According to PET-OMAD-S (machine-learned potential), CdCa2PSb (Cmc21) has a ΘD (elastic) of 280.7 K.
At the MACE-MPA-0 (machine-learned potential) level, GaAlNiY (Cmc21) shows a ΘD (elastic) of 363.8 K.
According to PBEsol, ZrSr3Ba3O8 (C2/m) has a ΘD (elastic) of 376.1 K.
At the PBEsol level, LaZrCu (Cmcm) shows a ΘD (elastic) of 216.6 K.